At the DFT (r2SCAN) level, RhLaC2 (Amm2) shows a ρλ product along the least favorable axis of 80.3 ×10⁻¹⁶ Ω m².
According to DFT (r2SCAN), Ga21Ni10Dy4 (C2/m) has a ρλ product along the least favorable axis of 71.4 ×10⁻¹⁶ Ω m².
At the DFT (r2SCAN) level, Al4Zn2Ca (Cmmm) shows a ρλ product along the least favorable axis of 22.3 ×10⁻¹⁶ Ω m².
At the DFT (r2SCAN) level, Ni9GaAs2 (P4/mmm) shows a ρλ product along the least favorable axis of 30.9 ×10⁻¹⁶ Ω m².
According to DFT (r2SCAN), Co17Y2C (C2/m) has a ρλ product along the least favorable axis of 23.3 ×10⁻¹⁶ Ω m² and a charge-current spin polarization Pj of 63 %.
According to DFT (r2SCAN), Al3ZnIr2Ca2 (Cm) has a ρλ product along the least favorable axis of 74.6 ×10⁻¹⁶ Ω m².
At the DFT (r2SCAN) level, VNi12Ga3 (P4/mmm) shows a ρλ product along the least favorable axis of 37.5 ×10⁻¹⁶ Ω m² and a charge-current spin polarization Pj of 3 %.
According to DFT (r2SCAN), InIrTi (C2/m) has a ρλ product along the least favorable axis of 16.9 ×10⁻¹⁶ Ω m².
At the DFT (r2SCAN) level, GaZn2Ca3 (P4/mmm) shows a ρλ product along the least favorable axis of 17.1 ×10⁻¹⁶ Ω m².
At the DFT (r2SCAN) level, Sn3Pt4NiBa2 (P-4m2) shows a ρλ product along the least favorable axis of 42.3 ×10⁻¹⁶ Ω m² and a charge-current spin polarization Pj of 20 %.
At the DFT (r2SCAN) level, AgPd2Y (P4/mmm) shows a ρλ product along the least favorable axis of 34.4 ×10⁻¹⁶ Ω m².
At the DFT (r2SCAN) level, Pt2MgBa2 (Ibam) shows a ρλ product along the least favorable axis of 82.1 ×10⁻¹⁶ Ω m².